First-principles data

We ran r2SCAN meta-GGA on a substitutional Pt impurity at the Pd site (site 2 of 3) in barium palladium tin antimonide (Ba2Pd4SnSb3) (C222) (substituted fraction x = 1/12) and found that its DOS near EF (about ±0.4 eV) is 0.495 states/eV per atom.